First-principles data

reaction Rh(cod)(Cp)* → Rh(cyclo[CH2CH2CHCHCH2CHCHCH])(Cp)* + H* on Rh(111) precovered with 10.2 H per nm², 1.57 nm² cell, cod: 1,5-cyclooctadiene by rev-vdW-DF2 (remark: this method missed its lab check on clean surfaces' barriers; any barrier to entering the layer is left out) → apparent activation energy relative to the gas-phase reactant -0.57 eV
transfer of one hydrogen atom from HCOOH* to the surface, leaving HCOO*, on Ru(0001) initially covered with 1.9 EtCp groups/nm², supercell area of 1.59 nm² by rev-vdW-DF2 (remark: this method missed its lab check on clean surfaces' barriers; any barrier to entering the layer is left out) → apparent activation energy relative to the gas-phase reactant -0.61 eV
the reaction AlHI2* → AlHI* + I* on Mo(110) by r²SCAN+rVV10//rev-vdW-DF2 (remark: the same calculation in rev-vdW-DF2 missed its lab check) → apparent activation energy relative to the gas-phase reactant -4.36 eV
MoOBr₄(ads) → MoOBr₃(ads) + Br(ads) on Si-terminated tetragonal MoSi₂(112) by optB88-vdW//rev-vdW-DF2 (remark: the same calculation in rev-vdW-DF2 missed its lab check; further bonds break past the saddle) → apparent activation energy relative to the gas-phase reactant -3.34 eV
reaction Ru(acac)3* → Ru(acac)2* + acac* on Al-terminated RuAl(100) precovered with 1.2 acac per nm², 1.61 nm² cell, acac: acetylacetonate by r²SCAN+rVV10//rev-vdW-DF2 (remark: the same calculation in rev-vdW-DF2 missed its lab check on clean surfaces' barriers; the path may rise further; any barrier to entering the layer is left out; only an estimate, as no saddle converged) → apparent activation energy relative to the gas-phase reactant -3.71 eV
the reaction Ir(EtCp)(cod)* → Ir(cyclo[CCH2CH2CHCHCH2CH2CH])(EtCp)* + H* on Ir(111) precovered with 5.6 NH per nm², 1.61 nm² cell, cod: 1,5-cyclooctadiene by rev-vdW-DF2 (remark: this method missed its lab check on clean surfaces' barriers; the layer has a lower arrangement that the search missed; the layer rearranges into a higher form than its reference, and a lower one may exist; the search may have missed a lower arrangement of the layer; any barrier to entering the layer is left out) → apparent activation energy relative to the gas-phase reactant 0.21 eV
the reaction SiH3F* → SiH2F* + H* on Si-terminated C49-TiSi2(021) (axes a < c < b) by RPBE//rev-vdW-DF2 → apparent activation energy relative to the gas-phase reactant 0.41 eV